DD-PBE0 on HSE06 geometries gives a gallium-on-aluminum substitution complexed with a vacant aluminum site in wurtzite aluminium nitride (charge 0, spin 3/2, about Cs symmetry, nucleus: Al with 4 N at 1.86 to 1.89 Å, 3.76 Å from the atom with the most spin, mean of 2 alike) a quadrupole coupling eQVzz/h of ²⁷Al of -2.56 MHz and a net spin on the atom (in its Voronoi cell) of 0.000 electrons.
HSE06-D3(BJ)//r2SCAN+rVV10 gives the reaction Si-H* + Zr(NEtMe)4 → Si-NEtMe* + ZrH(NEtMe)3 (ligand's swap with surface hydrogen) on Si(100)-(2×1):H (one H per dimer atom) (1.18 nm² supercell) (remark: not checked against measurements) an adsorption energy before reaction (negative if bound) of -1.02 eV, a reaction energy (from the separated reactants to the separated products) of 0.35 eV, a reaction energy (from the separated reactants to the adsorbed products, before desorption) of -0.76 eV and a desorption energy of the gaseous product of 1.10 eV.
rev-vdW-DF2 gives the band of the skeletal bend at CH bonded to two C and Hf (the lower in wavenumber of 2 such; 2 modes per cell) at the reacting site after the step O-Hf(C5H5)(NMe2)(OH)* + H2O → O-Hf(C5H5)(OH)2* + HNMe2 (earlier: HfCp(NMe2)3 binds at O-H and loses NMe2 as HNMe2, then H2O replaces the grafted group's NMe2 with OH, releasing HNMe2) on low-cristobalite SiO₂(101) (single-silanol coverage: 4.9 nm⁻²) (cell area 1.6 nm²) (remark: such values missed their lab check in r2SCAN+rVV10; the product may have lower forms) a harmonic wavenumber (intensity-weighted mean) of 607 cm-1.
detailed balance with unit sticking on rev-vdW-DF2 predicts that Al(C₂H₅)Cl₂ on the Al-terminated (110) surface of D0₂₃ ZrAl₃ (remark: this method missed its lab check on binding energies) has a log10 of the desorption rate constant in s⁻¹ (200 °C) of -3.1, a log10 of the desorption rate constant in s⁻¹ (300 °C) of 0.5 and a log10 of the desorption rate constant in s⁻¹ (400 °C) of 3.0.
HSE06 on r2SCAN geometries gives a Ga atom (bonded to 5 O; 2.73 Å from the defect) at interstitial H (charge +1; as a hydroxyl; nearest metals Ga at 2.4 Å, Zn at 2.5 Å, Zn at 2.5 Å, Zn at 2.7 Å and Zn at 2.7 Å) in amorphous gallium-zinc oxide (1:2 Ga:Zn) (remark: such values missed their lab check; a learned potential made the glass; includes a lasting rearrangement of the glass) a quadrupole coupling C_Q of ⁷¹Ga of 17.5 MHz.
r2SCAN+rVV10 gives F- and NH-bearing amorphous Si₃N₄, restructured, with 6.9 HF/nm² adsorbed (1.16 nm² surface cell) (remark: a rebuilt layer, which a real surface needn't reach; one patch of a glass that a learned potential made) a mean Bader charge before the modification (lifted surface N bonded to 3 H of the added atoms) of -2.39 e and a mean Bader charge after the modification (lifted surface N bonded to 3 H of the added atoms) of -1.08 e.
rev-vdW-DF2 on r2SCAN+rVV10 geometries gives the reaction Ge-S + H2S → Ge-SH + H-S of one molecule with one Ge-S bond in amorphous GeS₂ network (for one 2.15 Å Ge–S bond chosen for its low-energy transition state, attacked Ge coordinated by 3 S, leaving S by 2 Ge, Ge–S–Ge angle 105°) (remark: barely checked against measurements; a learned potential made the glass; probably about 0.2 eV too low, to judge by coupled cluster on molecules; the attacked bond doesn't fully break) a transition-state energy (relative to the free gas and the empty glass) of -0.24 eV and an activation barrier (from the molecule's lowest state beside the bond) of 0.78 eV.
rev-vdW-DF2 gives atomic H on IrSi(011) (axes b < a < c, Si-terminated) precovered with 2.5 CH₂CHCH₂ per square nanometre (surface cell area 1.57 nm²) (remark: this method missed its lab check on clean surfaces) a formation energy (against H2(g)) of -0.61 eV and a change in adsorption energy from the clean surface (positive if weaker) of -0.25 eV.
HSE06 on r2SCAN geometries predicts that an In atom (with a share of the trapped electrons; neighbours O at 2.13, 2.18, 2.31, 2.39 and 2.46 Å; nearest metal Zn at 2.77 Å; 3.63 Å from the defect) at interstitial H (charge -1; as a hydroxyl; nearest metals Zn at 2.4 Å, Zn at 2.4 Å, Zn at 2.5 Å, Zn at 2.8 Å and In at 2.9 Å) in a-InGaZnO (In:Ga:Zn = 1:1:2) (remark: such values missed their lab check, which had only other elements; a learned potential made the glass; it may ionize in a larger cell; metals trap two of the electrons, and in HSE06 such forms are almost never as stable as charge +1; includes a lasting rearrangement of the glass) has a quadrupole coupling C_Q of ¹¹⁵In of -301 MHz and a field-gradient asymmetry η of 0.46.
HSE06 on r2SCAN geometries gives a Ga atom (with a share of the trapped electrons; neighbours O at 1.89, 1.91 and 1.92 Å; nearest metal Ga at 2.44 Å; 4.76 Å from the defect) at interstitial H (charge -1; as a hydroxyl; nearest metals Ga at 2.2 Å, In at 2.6 Å, Ga at 2.8 Å, Ga at 2.8 Å and Ga at 3.1 Å) in amorphous indium-gallium oxide (1:5 In:Ga) (remark: such values missed their lab check; a learned potential made the glass; metals trap two of the electrons, and in HSE06 such forms are almost never as stable as charge +1; includes a lasting rearrangement of the glass) a quadrupole coupling C_Q of ⁷¹Ga of -30.8 MHz and a field-gradient asymmetry η of 0.16.
HISS predicts that a nitrogen substitutional complexed with a lattice vacancy in carbon [Fd3̄m, No. 227] (spin-polarized, total moment 2 μB at charge state -1 and 1 μB at charge state -2) (remark: such values missed their lab check) has a vertical emission energy if radiative (electron capture at charge -1) of 0.49 eV, a vertical photoionization energy (electron release from charge -2) of 0.72 eV, a vertical emission energy if radiative (hole capture at charge -2) of 5.30 eV and a vertical photoionization energy (hole release from charge -1) of 5.53 eV.
r2SCAN gives an O atom (bonded to 2 In and 1 Ga; 1.64 Å from the defect) at interstitial H (charge -1; as a hydroxyl; nearest metals Ga at 2.3 Å, Ga at 2.4 Å, In at 2.8 Å, In at 3.0 Å and In at 3.1 Å) in amorphous indium-gallium oxide (3:1 In:Ga) (remark: not checked against measurements; a learned potential made the glass; it may ionize in a larger cell; metals trap two of the electrons, and in HSE06 such forms are almost never as stable as charge +1; without the cell's charged background, about 0.2 eV higher per unit of positive charge; with the core hole its sign may differ) an initial-state O 1s binding-energy shift (relative to its element's mean in the defect-free film) of 0.17 eV and an initial-state O 1s binding-energy shift (relative to the same atom without the defect) of 0.13 eV.
r2SCAN+rVV10 gives the reaction Br* + H* → HBr(g) (recombinative desorption) at the two atoms of one dimer (Si-Br and Si-H) on 3C-SiC(001)-2×1 with the rest of the surface covered by H (1.52 nm² surface cell) a zero-point correction to the reaction energy (to the separated products) of -0.13 eV.
harmonic transition-state theory on optB88-vdW//rev-vdW-DF2 predicts that C₂H₂* → CHC* + H* on Al-precovered Al/Rh-terminated RhAl(110) (15.8 Al/nm²) (surface cell area 1.01 nm²) (remark: the same calculation in rev-vdW-DF2 missed its lab check on clean surfaces' barriers; the surface itself rearranges) has a log10 of the forward rate constant in s⁻¹ (200 °C) of -3.0, a log10 of the forward rate constant in s⁻¹ (300 °C) of -0.2, a log10 of the forward rate constant in s⁻¹ (400 °C) of 1.8 and a log10 of the reaction probability per collision from the gas (300 °C) of -0.2.
HSE06 on r2SCAN geometries predicts that a Ga atom (bonded to 4 O; 3.68 Å from the defect) at an O vacancy with one H 2.5 Å away (charge -1; as H on metal; the missing O was bonded to 2 In, 1 Ga and 1 Zn; the metals nearest to the vacant site are In at 1.8 Å, In at 1.9 Å, Ga at 2.3 Å, Zn at 2.5 Å and Zn at 3.7 Å) in a-InGaZnO (In:Ga:Zn = 1:3:2) (remark: such values missed their lab check; a learned potential made the glass; metals trap two of the electrons, and in HSE06 such forms are almost never as stable as charge +1) has a quadrupole coupling C_Q of ⁷¹Ga of 17.8 MHz.
r2SCAN molecular dynamics predicts that one impact of a neutral 25 eV Ar atom on hydroxylated monoclinic HfO₂(1̄11) with 2.3 terminal OH and 2.3 bridging OH per nm² (θi = 0°, b = 0.89 Å from O at −1.8 Å and 1.97 Å from O at −1.3 Å relative to the top, T_slab = 0 K, depth positive below the host's top atom and negative above) (remark: one trajectory, not a mean) has a depth of the projectile (at 1.2 fs) of -2.23 Å, a depth of the projectile (at 7.1 fs) of -1.58 Å, a depth of the projectile (at 13 fs) of -0.93 Å, a depth of the projectile (at 18.9 fs) of -0.28 Å, a depth of the projectile (at 26.3 fs) of 0.44 Å and a depth of the projectile (at 33.4 fs) of 0.90 Å.